Calculated properties

1. non-crystalline In-Zn oxide of metal composition In:Zn = 1:3, O atom (bonded to 2 In and 2 Zn; 3.17 Å from the defect) at an O vacancy with one H 3.5 Å away (charge -1; as H on metal; the missing O was bonded to 1 In and 3 Zn; the metals nearest to the vacant site are Zn at 1.5 Å, Zn at 2.0 Å, Zn at 2.1 Å, In at 2.1 Å and In at 3.5 Å): r²SCAN (remark: such values missed their lab check; a learned potential made the glass; it may ionize in a larger cell; metals trap two of the electrons, and in HSE06 such forms are almost never as stable as charge +1; the sign means little, as η is near 1) ¹⁷O QCC (C_Q) 2.27 MHz, quadrupole asymmetry parameter η 0.95
2. amorphous In2O3, O atom (bonded to 4 In; 2.34 Å from the defect) at interstitial H (charge -1; as a hydroxyl; nearest metals In at 2.6 Å, In at 2.7 Å, In at 2.8 Å, In at 2.8 Å and In at 2.9 Å): LAK on r²SCAN geometries (remark: such values missed their lab check; a learned potential made the glass; metals trap two of the electrons, and in HSE06 such forms are almost never as stable as charge +1; includes a lasting rearrangement of the glass) ¹⁷O QCC (C_Q) 1.74 MHz
3. a-InGaZnO (In:Ga:Zn = 3:1:1), O atom (of a hydroxyl; neighbours Zn at 1.98 Å (which has 4 O), In at 2.10 Å (5 O); H at 0.973 Å; 0.97 Å from the defect) at interstitial H (charge +1; as a hydroxyl; nearest metals Zn at 2.4 Å, In at 2.6 Å, In at 2.7 Å, In at 2.8 Å and In at 3.4 Å): LAK on r²SCAN geometries (remark: such values missed their lab check; a learned potential made the glass; the sign means little, as η is near 1) ¹⁷O QCC (C_Q) -6.19 MHz, quadrupole asymmetry parameter η 0.90
4. a-InGaZnO (In:Ga:Zn = 1:4:1), O atom (bonded to 1 In and 2 Ga; to 1 In, 2 Ga and 1 Zn without the defect; 3.42 Å from the defect) at interstitial H (charge -1; as a hydroxyl; nearest metals Ga at 2.5 Å, Ga at 2.5 Å, Ga at 2.7 Å, Ga at 2.9 Å and Zn at 2.9 Å): LAK on r²SCAN geometries (remark: such values missed their lab check; a learned potential made the glass; metals trap two of the electrons, and in HSE06 such forms are almost never as stable as charge +1; includes a lasting rearrangement of the glass) ¹⁷O QCC (C_Q) 4.04 MHz
5. a-InGaZnO (In:Ga:Zn = 2:3:1), O atom (bonded to 3 In and 1 Zn; 3.74 Å from the defect) at an O vacancy (charge 0; the missing O was bonded to 3 In and 1 Ga; nearest metals In at 1.7 Å, In at 2.3 Å, Ga at 2.5 Å, Ga at 2.8 Å and In at 2.8 Å): LAK on r²SCAN geometries (remark: such values missed their lab check; a learned potential made the glass) ¹⁷O QCC (C_Q) 1.33 MHz
6. non-crystalline Ga-Zn oxide of metal composition Ga:Zn = 2:1, O atom (of a hydroxyl; neighbours Ga at 1.89 Å (which has 4 O), Zn at 2.03 Å (4 O), Zn at 2.35 Å (3 O); H at 1.002 Å; 1.0 Å from the defect) at interstitial H (charge -1; as a hydroxyl; nearest metals Ga at 2.5 Å, Zn at 2.5 Å, Zn at 2.5 Å, Zn at 2.6 Å and Ga at 2.7 Å): LAK on r²SCAN geometries (remark: such values missed their lab check; a learned potential made the glass; metals trap two of the electrons; includes a lasting rearrangement of the glass; the sign means little, as η is near 1) ¹⁷O QCC (C_Q) -4.69 MHz, quadrupole asymmetry parameter η 0.82
7. amorphous Ga2O3, O atom (bonded to 3 Ga; 3.34 Å from the defect) at interstitial H (charge -1; as a hydroxyl; nearest metals Ga at 2.4 Å, Ga at 2.6 Å, Ga at 2.6 Å, Ga at 2.7 Å and Ga at 2.8 Å): HSE06 on r²SCAN geometries (remark: such values missed their lab check; a learned potential made the glass; metals trap two of the electrons; includes a lasting rearrangement of the glass) ¹⁷O QCC (C_Q) 5.04 MHz
8. non-crystalline In-Ga oxide of metal composition In:Ga = 2:1, O atom (bonded to 4 In at 2.12 to 2.33 Å), pristine structure from quench run 8: HSE06 on r²SCAN geometries (remark: such values missed their lab check; a learned potential made the glass) ¹⁷O QCC (C_Q) 2.09 MHz
9. a-InGaZnO (In:Ga:Zn = 2:1:3), O atom (bonded to 1 In, 1 Ga and 2 Zn; to 1 In and 2 Zn without the defect; 3.51 Å from the defect) at an O vacancy holding two H (charge +2; as one H on metal and a hydroxyl; the missing O was bonded to 1 Ga and 3 Zn; nearest metals Zn at 1.9 Å, Zn at 2.0 Å, Zn at 2.3 Å, Ga at 3.1 Å and Zn at 3.4 Å): r²SCAN (remark: such values missed their lab check; a learned potential made the glass) ¹⁷O QCC (C_Q) -2.08 MHz, quadrupole asymmetry parameter η 0.63
10. a-InGaZnO (In:Ga:Zn = 3:1:2), O atom (bonded to 2 In and 1 Zn; 3.20 Å from the defect) at an O vacancy with one H 2.0 Å away (charge -1; as H on metal; the missing O was bonded to 3 In; the metals nearest to the vacant site are In at 1.7 Å, In at 1.7 Å, In at 2.2 Å, Ga at 3.6 Å and Ga at 3.6 Å): HSE06 on r²SCAN geometries (remark: such values missed their lab check; a learned potential made the glass; metals trap two of the electrons, and in HSE06 such forms are almost never as stable as charge +1) ¹⁷O QCC (C_Q) 3.70 MHz
11. amorphous In-Ga-Zn oxide (In:Ga:Zn = 2:1:2), O atom (bonded to 3 In and 1 Zn; 3.31 Å from the defect) at an O vacancy (charge +2; the missing O was bonded to 3 In; nearest metals In at 2.3 Å, In at 2.4 Å, In at 2.5 Å, Zn at 3.2 Å and In at 3.4 Å): HSE06 on r²SCAN geometries (remark: such values missed their lab check; a learned potential made the glass; includes a lasting rearrangement of the glass) ¹⁷O QCC (C_Q) 2.27 MHz
12. a-InGaZnO (In:Ga:Zn = 3:2:1), O atom (bonded to 4 In; 3.90 Å from the defect) at an O vacancy (charge 0; the missing O was bonded to 4 In; nearest metals In at 1.7 Å, In at 2.1 Å, In at 2.1 Å, In at 2.3 Å and Ga at 3.3 Å): r²SCAN (remark: such values missed their lab check; a learned potential made the glass) ¹⁷O QCC (C_Q) 2.72 MHz, quadrupole asymmetry parameter η 0.75
13. a-InGaZnO (In:Ga:Zn = 1:3:2), O atom (bonded to 1 In, 1 Ga and 2 Zn at 1.89 to 2.26 Å), pristine structure from quench run 8: r²SCAN (remark: such values missed their lab check; a learned potential made the glass) ¹⁷O QCC (C_Q) 3.31 MHz, quadrupole asymmetry parameter η 0.75
14. a-InGaZnO (In:Ga:Zn = 1:3:6), O atom (bonded to 1 Ga and 3 Zn at 1.90 to 2.22 Å), pristine structure from quench run 7: HSE06 on r²SCAN geometries (remark: such values missed their lab check; a learned potential made the glass) ¹⁷O QCC (C_Q) -3.22 MHz
15. non-crystalline In-Zn oxide of metal composition In:Zn = 1:2, O atom (bonded to 3 In and 1 Zn; to 4 In without the defect; 2.86 Å from the defect) at interstitial H (charge +1; as a hydroxyl; nearest metals Zn at 2.3 Å, In at 2.7 Å, Zn at 2.8 Å, In at 2.9 Å and Zn at 3.0 Å): r²SCAN (remark: such values missed their lab check; a learned potential made the glass; includes a lasting rearrangement of the glass) ¹⁷O QCC (C_Q) 2.78 MHz, quadrupole asymmetry parameter η 0.46
16. a-InGaZnO (In:Ga:Zn = 5:1:3), O atom (bonded to 3 In and 1 Zn at 2.00 to 2.22 Å), pristine structure from quench run 6: HSE06 on r²SCAN geometries (remark: such values missed their lab check; a learned potential made the glass) ¹⁷O QCC (C_Q) 4.87 MHz
17. non-crystalline In-Ga oxide of metal composition In:Ga = 1:2, O atom (bonded to 2 In and 2 Ga at 1.85 to 2.26 Å), pristine structure from quench run 8: r²SCAN (remark: such values missed their lab check; a learned potential made the glass) ¹⁷O QCC (C_Q) 2.98 MHz, quadrupole asymmetry parameter η 0.25
18. non-crystalline In-Zn oxide of metal composition In:Zn = 1:5, O atom (neighbours Zn at 1.90 Å (which has 3 O), Zn at 1.92 Å (3 O), Zn at 1.98 Å (4 O), Zn at 2.01 Å (4 O); 3.5 Å from the defect) at an O vacancy holding one H (charge +1; as H on metal; the missing O was bonded to 1 In and 3 Zn; nearest metals In at 2.0 Å, Zn at 2.1 Å, Zn at 2.3 Å, Zn at 3.1 Å and Zn at 3.2 Å): HSE06 on r²SCAN geometries (remark: such values missed their lab check; a learned potential made the glass) ¹⁷O QCC (C_Q) -2.16 MHz, quadrupole asymmetry parameter η 0.37
19. non-crystalline Ga-Zn oxide of metal composition Ga:Zn = 1:1, O atom (bonded to 3 Ga; 3.11 Å from the defect) at interstitial H (charge -1; as a hydroxyl; nearest metals Ga at 2.5 Å, Zn at 2.6 Å, Zn at 2.7 Å, Ga at 2.7 Å and Ga at 3.6 Å): HSE06 on r²SCAN geometries (remark: such values missed their lab check; a learned potential made the glass; metals trap two of the electrons; includes a lasting rearrangement of the glass) ¹⁷O QCC (C_Q) 5.21 MHz
20. non-crystalline Ga-Zn oxide of metal composition Ga:Zn = 5:1, O atom (bonded to 2 Ga and 2 Zn at 1.82 to 2.24 Å), pristine structure from quench run 4: r²SCAN (remark: such values missed their lab check; a learned potential made the glass) ¹⁷O QCC (C_Q) 2.72 MHz, quadrupole asymmetry parameter η 0.34
21. non-crystalline In-Ga oxide of metal composition In:Ga = 1:1, O atom (bonded to 1 In and 2 Ga; 3.82 Å from the defect) at an O vacancy (charge +2; the missing O was bonded to 1 In and 2 Ga; nearest metals Ga at 1.8 Å, In at 1.9 Å, Ga at 2.9 Å, Ga at 3.2 Å and In at 3.7 Å): LAK on r²SCAN geometries (remark: such values missed their lab check; a learned potential made the glass) ¹⁷O QCC (C_Q) 4.71 MHz
22. a-InGaZnO (In:Ga:Zn = 1:1:4), O atom (neighbours Zn at 1.92 Å (which has 4 O), Zn at 2.04 Å (4 O), Ga at 2.08 Å (4 O), In at 2.12 Å (5 O); 2.49 Å from the defect) at an O vacancy (charge 0; the missing O was bonded to 2 Ga and 2 Zn; nearest metals Ga at 1.5 Å, Ga at 1.6 Å, Zn at 2.5 Å, Zn at 2.8 Å and Zn at 3.3 Å): HSE06 on r²SCAN geometries (remark: such values missed their lab check; a learned potential made the glass; includes a lasting rearrangement of the glass) ¹⁷O QCC (C_Q) 1.72 MHz, quadrupole asymmetry parameter η 0.45
23. amorphous In-Zn oxide (In:Zn = 5:1), O atom (bonded to 3 In; to 4 In without the defect; 2.51 Å from the defect) at an O vacancy (charge 0; the missing O was bonded to 3 In; nearest metals In at 1.7 Å, In at 1.8 Å, In at 2.1 Å, In at 3.5 Å and In at 3.8 Å): LAK on r²SCAN geometries (remark: such values missed their lab check; a learned potential made the glass; it may ionize in a larger cell) ¹⁷O QCC (C_Q) 3.06 MHz
24. non-crystalline In-Ga oxide of metal composition In:Ga = 1:5, O atom (bonded to 3 Ga; 2.71 Å from the defect) at interstitial H (charge -1; as a hydroxyl; nearest metals Ga at 2.3 Å, Ga at 2.5 Å, Ga at 2.6 Å, Ga at 2.7 Å and Ga at 2.9 Å): LAK on r²SCAN geometries (remark: such values missed their lab check; a learned potential made the glass; metals trap two of the electrons, and in HSE06 such forms are almost never as stable as charge +1; includes a lasting rearrangement of the glass) ¹⁷O QCC (C_Q) 6.10 MHz